Formula	Symmetry	Functional	Remark	ΔE_f [eV/atom]
LuAl2GaO6	R3	rSCAN	doubtful: it includes the strain energy of another functional's geometry	-3.07
Sn4S7Se	Pm	LDA	doubtful: it includes the strain energy of another functional's geometry	-0.49